optB88-vdW//rev-vdW-DF2 predicts that HI/HfSi(210) (Si termination, lattice parameters b < c < a) (remark: the same calculation in rev-vdW-DF2 missed its lab check on binding energies) has a harmonic free energy of adsorption at 10 Pa (200 °C) of 0.33 eV, a harmonic free energy of adsorption at 10 Pa (300 °C) of 0.55 eV and a harmonic free energy of adsorption at 10 Pa (400 °C) of 0.76 eV. r2SCAN+rVV10//rev-vdW-DF2 predicts that adsorbed CoH(PF3)4 on Si-terminated CoSi2(111) (remark: the same calculation in rev-vdW-DF2 missed its lab check on binding energies) has a harmonic free energy of adsorption at 10 Pa (200 °C) of 0.76 eV, a harmonic free energy of adsorption at 10 Pa (300 °C) of 1.04 eV and a harmonic free energy of adsorption at 10 Pa (400 °C) of 1.31 eV. r2SCAN+rVV10//rev-vdW-DF2 predicts that Mo(110) with adsorbed CH2NH (remark: the same calculation in rev-vdW-DF2 missed its lab check on binding energies) has a harmonic free energy of adsorption at 10 Pa (200 °C) of -1.63 eV, a harmonic free energy of adsorption at 10 Pa (300 °C) of -1.36 eV and a harmonic free energy of adsorption at 10 Pa (400 °C) of -1.10 eV. r2SCAN+rVV10//rev-vdW-DF2 gives RuCp2 adsorbed on Ru(10-15) (remark: the same calculation in rev-vdW-DF2 missed its lab check on binding energies; some starts fell apart, so it may be short-lived) a harmonic free energy of adsorption at 10 Pa (200 °C) of -2.71 eV, a harmonic free energy of adsorption at 10 Pa (300 °C) of -2.45 eV and a harmonic free energy of adsorption at 10 Pa (400 °C) of -2.19 eV. RPBE//rev-vdW-DF2 gives Al(N(CH3)2)2I adsorbed on Al-terminated θ-CuAl2(001) (remark: the same calculation in rev-vdW-DF2 missed its lab check on binding energies) a harmonic free energy of adsorption at 10 Pa (200 °C) of 0.32 eV, a harmonic free energy of adsorption at 10 Pa (300 °C) of 0.65 eV and a harmonic free energy of adsorption at 10 Pa (400 °C) of 0.97 eV. optB88-vdW//rev-vdW-DF2 predicts that SiF3CH3* on the Si-terminated hexagonal MoSi2(10-11) surface (remark: the same calculation in rev-vdW-DF2 missed its lab check on binding energies) has a harmonic free energy of adsorption at 10 Pa (200 °C) of 0.73 eV, a harmonic free energy of adsorption at 10 Pa (300 °C) of 0.95 eV and a harmonic free energy of adsorption at 10 Pa (400 °C) of 1.17 eV. rev-vdW-DF2 gives atomic Br adsorbed on Si/Ti-terminated C54-TiSi2(131) (axes a < b < c) (remark: this method missed its lab check on binding energies) a harmonic free energy of adsorption at 10 Pa (200 °C) of -2.80 eV, a harmonic free energy of adsorption at 10 Pa (300 °C) of -2.60 eV and a harmonic free energy of adsorption at 10 Pa (400 °C) of -2.40 eV. optB88-vdW//rev-vdW-DF2 gives Ir(211) with adsorbed N2 (remark: the same calculation in rev-vdW-DF2 missed its lab check on binding energies) a harmonic free energy of adsorption at 10 Pa (200 °C) of 0.14 eV, a harmonic free energy of adsorption at 10 Pa (300 °C) of 0.36 eV and a harmonic free energy of adsorption at 10 Pa (400 °C) of 0.58 eV.